First-principles data

Within r²SCAN, an additional F atom in a-W₂C (mean over cells, without zero-point energy) (remark: not checked against measurements; the glass itself settled at a site, which makes this unsure; a most stable site has a host atom moved to another place, and a lower one may have been missed; the search's rougher settings may have chosen the wrong site or path; the chain of hops may not join up in DFT; an unconverged hop may be higher; for H in metallic glasses such barriers are mostly above the measured ones; a learned potential made the glass) is found to have a diffusion activation energy ED of 2.81 eV.

Within PBEsol + harmonic transition-state theory on rescaled r2SCAN geometries and vibrations, diffusion of interstitial He in RuSi (ruthenium monosilicide) (space group Pm3̄m) (remark: not checked against measurements; the barrier differs much at the rougher settings that chose the path; most of the impurity would be trapped at vacancies, so a measured diffusivity would be lower) is found to have a log10 of the diffusion coefficient in m²/s at 100 °C of -12.7, a log10 of the diffusion coefficient in m²/s at 400 °C of -9.9, a log10 of the diffusion coefficient in m²/s at 800 °C of -8.6, an Arrhenius activation energy Ea of diffusion at 400 °C of 0.47 eV and a log₁₀[D₀/(m² s⁻¹)] at 400 °C of -6.4.

The Sr–S complex (SrHf–SO) in monoclinic hafnium oxide (space group P2₁/c) (charge +1, spin 1/2, on the O site with 3 Hf at a mean 2.08 Å, about C1 symmetry, nucleus: O with 4 Hf at 2.12 to 2.28 Å, 2.8 Å from the atom with the most spin) was studied in DD-PBE0 on HSE06 geometries (remark: this charge is never the stable one), where its isotropic ¹⁷O hyperfine constant A_iso equals -4.54 MHz, its ¹⁷O anisotropic HFCC A_aniso (A∥ = A_iso + 2A_aniso) equals -2.20 MHz, its ¹⁷O quadrupole coupling constant equals -1.07 MHz and its Voronoi spin population of the atom equals 0.013 electrons.

The reaction (O)2Ta(NMe2)3* + H2O → (O)2Ta(NMe2)2(OH)* + HNMe2 (co-reactant's ligand exchange; following O-H* + Ta(NMe2)5 → O-Ta(NMe2)4* + HNMe2 and then O-H* + O-Ta(NMe2)4* → (O)2Ta(NMe2)3* + HNMe2; the grafted Ta is bonded to two O of the surface) on amorphous SiO2 with 4.1 OH per nm² (1.45 nm² cell) was studied in rev-vdW-DF2//r2SCAN+rVV10 (remark: r2SCAN+rVV10 missed its lab check on barriers; a higher saddle may lie on the way; one patch of a glass that a learned potential made), where its barrier height ΔE‡ referenced to the adsorbed reactant state equals 0.55 eV, its saddle-point energy relative to the reactant asymptote equals -0.21 eV, its activation barrier for the reverse reaction, starting from the adsorbed products equals 1.07 eV and its overall energy barrier including desorption (largest rise from any state to a subsequent one) equals 0.97 eV.